Calculated properties

In the lab, undoped Cu2ZnGeS4 (stannite, I-42m) shows a band gap of 2.25 eV (300 K, direct). DFT-HSE06 predicts that cobalt replacing zinc in stannite-type Cu2ZnGeS4 (substituted fraction x = 1/4) has a calculated max. energy gap near E_F of 1.758 eV, a calculated occupied-unoccupied gap of 1.758 eV, a total spin moment m_s of the cell of 3 μB and a largest local magnetic moment (spin contribution) of 2.570 μB.
DFT-PBEsol gives a (110)-oriented surface of intermetallic CaHf4Zn5 (P4/mmm, tetragonal) (9.4 Å thick) a density of states N(E) averaged over approximately E_F ± 0.2 eV of 0.803 states/eV per atom.
DFT-HSE06 gives ZrReSe4 (C2/m) (remark: doubtful: it includes the strain energy of another functional's geometry) an E_form of -0.8 eV atom⁻¹.
DFT-r2SCAN gives intermetallic Cu6InSn (P-6m2, hexagonal) a volumetric mass density of 9.149 g cm⁻³, an average nearest-neighbor distance ⟨d_NN⟩ of 2.605 angstrom and an average distance from In to its 12 nearest neighbors of 2.732 angstrom.
SevenNet-l3i5 (machine-learned potential) predicts that intermetallic TiAg4 (I4/m, tetragonal) has a lowest q = 0 optical phonon frequency ν_opt (minus sign if imaginary) of 96.75 cm-1.
r2SCAN+SOC predicts that Ba4AsSe2 (Cmcm, orthorhombic) (remark: doubtful: it includes the strain energy of another functional's geometry) has an E_form of -1.8 eV atom⁻¹.
DFT-r2SCAN gives a neutral lithium interstitial defect in CsRbHgF6 (cesium rubidium mercury fluoride) (P3m1, trigonal) (27-atom simulation cell, with respect to the elemental phases) (remark: doubtful) a ΔE_f of -5.5 eV.
DFT-PBEsol gives a (110)-oriented surface of intermetallic Fe5Pt4Pd (P4/mmm, tetragonal) (7.6 Å thick) a density of states N(E) averaged over approximately E_F ± 0.2 eV of 1.092 states/eV per atom, a spin polarisation of the electronic states near the Fermi level of -53.41 % and a largest local magnetic moment (spin contribution) of 3.158 μB.
r2SCAN+D3(BJ) predicts that a sheet of gray As (R-3m) (3 layers) has an average nearest-neighbor distance ⟨d_NN⟩ of 2.492 angstrom and an average interlayer distance d of 3.911 angstrom.
BEEF-vdW gives HfSn2S4Se2 (C2/m, monoclinic) a calculated bandgap of 0.5 eV.
DFT-PBEsol predicts that a neutral Cl interstitial in RbMgBiCl6 (P312) (27-atom cell) has a total spin moment m_s of the cell of 1 μB and a largest local magnetic moment (spin contribution) of 0.413 μB.
r2SCAN-L predicts that a 2D form of NbSe2IBr (P-1, triclinic) (thickness of 2 layers) has a VBM depth below vacuum of 5.2 eV.
DFT-PBEsol predicts that aluminum replacing silicon (site 3 of 8) in Si8CGe7 (Pm, monoclinic) (substituted fraction x = 1/16) has a substitution energy of 0.8 eV.
DFT-r2SCAN gives a (110)-oriented surface of Pb2Sn2S3Se (P4mm, tetragonal) (14.7 Å thick) a VBM depth below vacuum of 4.1 eV.
DFT-HSE06 gives Ba3Pd2Ag7 (R-3m) (remark: doubtful: it includes the strain energy of another functional's geometry) an E_form of -0.3 eV atom⁻¹.
TM gives Ca2LaRuO6 (calcium lanthanum ruthenium oxide) (Pc, monoclinic) (remark: not the ground state) a largest local magnetic moment (spin contribution) of 1.985 μB.
TASK gives intermetallic TiMn3Ir2Al2 (P-4m2, tetragonal) (remark: doubtful) a density of states N(E) averaged over approximately E_F ± 0.4 eV of 0.572 states/eV per atom, a spin polarisation of the electronic states near the Fermi level of -35.36 % and a largest local magnetic moment (spin contribution) of 3.802 μB.
DFT (LDA) gives zirconium replacing calcium in intermetallic CaMgLa2 (P4/mmm, tetragonal) (substituted fraction x = 1/8) (remark: doubtful: it includes the strain energy of another functional's geometry) a substitution energy of 0.7 eV.
PET-MAD-S 1.6 (machine-learned potential) gives Y5AgSe3S (Cm, monoclinic) an E_form of -1.7 eV atom⁻¹.
Stillinger-Weber (force field) predicts that CdHgZn3S5 (cadmium mercury zinc sulfide) (Pm, monoclinic) has an aggregate shear-wave velocity V_S of 2.496 km/s and a θ_D^el of 298.6 K.
DFT-HSE06 predicts that lutetium replacing gadolinium in intermetallic GdIr2 (Fd-3m, cubic) (substituted fraction x = 1/8) has a density of states N(E) averaged over approximately E_F ± 0.4 eV of 0.552 states/eV per atom, a spin polarisation of the electronic states near the Fermi level of 11.55 %, a total spin moment m_s of the cell of 49.48 μB and a largest local magnetic moment (spin contribution) of 7.160 μB.
DFT-HSE06 gives a (101)-oriented surface of intermetallic Nb8Au (I4/mmm, tetragonal) (12.7 Å thick) an electron work function of 3.6 eV.
DFT-r2SCAN predicts that phosphorus replacing nickel in wolframite-type NiWO4 (substituted fraction x = 1/4) (remark: not the ground state) has a substitution energy of 1.8 eV.
HSEsol predicts that a (11-20)-oriented surface of intermetallic MnRh3Ga2 (P-3m1, trigonal) (6.3 Å thick) has a calculated bandgap of 0.0 eV.